{"formula": "Mo₆Ag intermetallic", "sg": "Fmmm, no. 69", "case": "(010) face, slab thickness = 6.6 Å", "xc": "DFT (PBEsol)", "work function [eV]": 4.8}
{"formula": "TaMoCo4Pt2", "sg": "Amm2", "case": "neutral Ta-on-Pt antisite (site 1 of 2), 32-atom cell", "xc": "BEEF-vdW", "density of states within about 0.4 eV of the Fermi level [states/eV per atom]": 0.877, "spin polarisation near the Fermi level [%]": -10.57, "net spin moment of the cell [μB]": 8.129, "largest spin moment on one atom [μB]": 0.777}
{"formula": "manganese gallium germanide MnGaGe", "sg": "I4/mmm, no. 139", "case": "(001) face, slab thickness = 5.7 Å", "xc": "rVV10+SOC", "density of states within about 0.2 eV of the Fermi level [states/eV per atom]": 0.812, "largest spin moment on one atom [μB]": 2.054, "largest orbital moment on one atom, in size [μB]": 0.014}
{"formula": "ferropseudobrookite (iron dititanate)", "case": "(001) face, slab thickness = 5.0 Å", "xc": "PBEsol+DMFT", "largest lasting moment of a d shell in the paramagnet [μB]": 3.840, "largest instantaneous moment of a d shell [μB]": 3.868}
{"formula": "Ba₃Sr₂Pt intermetallic", "sg": "Immm, no. 71", "xc": "SevenNet-l3i5 (machine-learned potential)", "remark": "without LO-TO splitting", "top optical phonon [cm-1]": 111}
{"formula": "ReMo₃S₄Se₄", "sg": "Pmm2, no. 25", "case": "neutral Se-site vacancy (next to 3 Mo), cell size N_atoms = 24", "xc": "HISS", "density of states within about 0.4 eV of the Fermi level [states/eV per atom]": 0.182}
{"formula": "GeBi2Te4", "sg": "R-3m", "case": "Be substituting for Ge, 1 in 4", "xc": "r²SCAN+rVV10", "lattice constant a [Å]": 4.346, "lattice constant c [Å]": 41.78, "mean distance from the doped site to its 6 nearest neighbours [Å]": 2.954, "change in volume per atom [%]": 0.368}
{"formula": "Au₅CuSn₆ intermetallic", "sg": "P-31m, no. 162", "case": "(10-10) face, slab thickness = 12.9 Å", "xc": "optPBE-vdW", "work function [eV]": 4.5}
{"formula": "Ca₄LiB₃N₆", "sg": "Im-3m, no. 229", "case": "Ge atom occupying a B lattice site, site fraction 1/6", "xc": "DFT-LDA", "net spin moment of the cell [μB]": 0.994, "largest spin moment on one atom [μB]": 0.180}
{"formula": "strontium iridium nickel oxide Sr₂IrNiO₆", "sg": "I4/m, no. 87", "case": "(100) face, slab thickness = 5.5 Å", "xc": "DFT-LDA", "net moment [μB/atom]": 0.2}
{"formula": "YScAg₄ intermetallic", "sg": "Cmmm, no. 65", "case": "(100) face, slab thickness = 7.6 Å", "xc": "DFT (r2SCAN)", "density of states within about 0.2 eV of the Fermi level [states/eV per atom]": 0.727}
{"formula": "Mg5Se3STe", "sg": "Cm", "xc": "hybrid DFT (HSE06)", "mean distance from Se to its 6 nearest neighbours [Å]": 2.754, "mean distance from S to its 6 nearest neighbours [Å]": 2.672}
{"formula": "WCoNi₂ intermetallic", "sg": "I-4m2, no. 119", "case": "neutral Ni-on-W antisite defect, cell size N_atoms = 32", "xc": "HSEsol", "density of states within about 0.4 eV of the Fermi level [states/eV per atom]": 0.502}
{"formula": "VNi₅ intermetallic", "sg": "C2/m, no. 12", "case": "(110) face, slab thickness = 9.4 Å", "xc": "SevenNet-l3i5 (machine-learned potential)", "surface energy [J/m2]": 2.4}
{"formula": "ZnHg₄SeTe₄", "sg": "I-4, no. 82", "case": "Ga atom occupying a Hg lattice site, site fraction 1/12", "xc": "hybrid DFT (HSE06)", "computed widest gap near the Fermi level [eV]": 0.225, "computed gap between filled and empty levels [eV]": 0.000}
{"formula": "Al₂GaP₂Sb", "sg": "I-4m2, no. 119", "case": "(100) face, slab thickness = 8.0 Å", "xc": "WC", "computed band gap [eV]": 0.6}
{"formula": "silver aluminium selenide", "sg": "R-3m, no. 166", "case": "(10-10) face, slab thickness = 5.4 Å", "measured": "bulk AgAlSe2 (chalcopyrite, I-42d): band gap 2.55 eV", "xc": "TASK", "computed band gap [eV]": 0.0}
{"formula": "CsRb2OsO4", "sg": "I-4m2", "case": "Ru substituting for Os, 1 in 4", "xc": "r²SCAN+D3(BJ)", "remark": "doubtful: the cell's symmetry or starting geometry may have kept it from a lower structure", "density of states within about 0.4 eV of the Fermi level [states/eV per atom]": 0.363, "spin polarisation near the Fermi level [%]": 90.76}
{"formula": "TiZrSe₂Te₂", "case": "Ta atom occupying a Zr lattice site in a sheet, site fraction 1/12", "xc": "DFT (PBEsol)", "remark": "doubtful", "net spin moment of the cell [μB]": 2.915, "largest spin moment on one atom [μB]": 0.204}
{"formula": "vanadium selenide V₅Se₄", "sg": "I4/m, no. 87", "case": "(101) face, slab thickness = 12.3 Å", "xc": "DFT (PBEsol)", "work function [eV]": 3.9}
{"formula": "Hf3Ni2Si2Ge2", "sg": "Cm", "xc": "DFT (r2SCAN)", "energy of formation [eV/atom]": -0.7}
{"formula": "PbInPt₂Ba₂Ge₄", "sg": "P4mm, no. 99", "xc": "BEEF-vdW", "density of states within about 0.4 eV of the Fermi level [states/eV per atom]": 0.376}
{"formula": "PtPdAgAl intermetallic", "sg": "P4mm, no. 99", "case": "neutral Pd-on-Al antisite defect, cell size N_atoms = 32", "xc": "DFT (PBEsol)", "density of states within about 0.4 eV of the Fermi level [states/eV per atom]": 0.290}
{"formula": "TiCo₂Al intermetallic", "case": "(100) surface slab, ca. 9 Å thick, in the ordered crystal's own setting, outermost Al sites occupied by Mg", "xc": "DFT (PBEsol)", "spin polarisation near the Fermi level [%]": -25.06, "largest spin moment on one atom [μB]": 1.070}